Computed values

Crystal; Case; Method; Remark; 2D density of Ti(film)···N(electrode) close contacts [per nm²]; Minimum distance between Ti in the film and N in the electrode [Å]; Average length of interfacial contacts between Ti atoms of the film and N atoms of the electrode [Å]; Areal density of Ti(film)–Ti(electrode) contacts [per nm²]; min. Ti–Ti contact length, film to electrode [Å]; ⟨d⟩ of Ti(film)–Ti(electrode) contacts [Å]
a shorted capacitor of tetragonal (P4mm) PbZr0.5Ti0.5O3 (001) between TiN(001) electrodes; 17 cation planes thick, ending in (Zr,Ti)O2, ordered alloy, rock-salt TiN strained to fit the film, abrupt single-domain model, at the interface that the polarization points away from; r2SCAN+rVV10; "not checked against measurements; the electrode is strained by up to 5.5%"; 3.1; 2.40; 2.40; 12.6; 3.12; 3.12